Computed values

Task: estimate the transition-state theory on ωB97M-V//r²SCAN+rVV10 result for the reaction O-H* + Ru(EtCp)(NC4H4) → O-Ru(NC4H4)* + EtCpH (Ru(EtCp)(NC4H4) = (ethylcyclopentadienyl)(pyrrolyl)ruthenium) on methylated amorphous SiO2 with 2.8 × 10¹⁴ Si-CH3/cm² and 1.4 × 10¹⁴ OH/cm² (SiOCH model) (surface cell area 1.45 nm², p = 10 Pa) (remark: r2SCAN+rVV10 missed its lab check on sticking probabilities; a lower path may exist; one patch of a glass that a learned potential made; the slab may have a lower form; with estimated vibrations).
Answer: log10 of the forward rate constant from the adsorbed state (s⁻¹) at 250 °C -12.5

Q: What does transition-state theory on rev-vdW-DF2//r²SCAN+rVV10 give for the reaction [C4H10O3P]* + MoOCl4 → Cl* + [C4H10O3P]MoOCl3* at a full inhibitor layer of butylphosphonic acid (bound by BuPO3H2 → PC4H10O3* + ½ H2; 5.4 per nm²), less one molecule per cell, on bare W(110) (1.48 nm² cell, gas at 10 Pa) (remark: not checked against measurements; each molecule is taken to wait as the bound ion; from a constrained structure, not a true saddle; the adsorbed precursor is ionized, so this holds only at about one per cell; the reference layer relaxed to a lower form; with estimated vibrations)?
A: The log10 of the forward rate constant from the adsorbed state (s⁻¹) at 400 °C is 1.9.

Q: What does transition-state theory on optB88-vdW//r²SCAN+rVV10 give for the reaction [C2H3O2]* + Ru(chd)(CO)3 → [C2H3O2]Ru(chd)(CO)2* + CO (Ru(chd)(CO)3 = tricarbonyl(1,3-cyclohexadiene)ruthenium) at a full inhibitor layer of acetic acid (bound by AcOH + NH2* → C2H3O2* + NH3; 4.3 per nm²), less one molecule per cell, on amorphous Si3N4 with 4.3 NH2 and 4.3 NH per nm² (1.16 nm² cell, gas at 10 Pa) (remark: not checked against measurements; from a constrained structure, not a true saddle; its edge-sharing tetrahedra may be unusually reactive; one patch of a glass that a learned potential made; the slab has a lower form; with estimated vibrations)?
A: The log10 of the forward rate constant from the adsorbed state (s⁻¹) at 250 °C is -4.1.